DFT results

Crystal	experiment	Theory	net spin moment [Bohr magnetons per atom]
spinel MnCr2S4	saturation moment per atom 0.171 μB (spinel, canted Yafet-Kittel spin structure)	r²SCAN0	1.57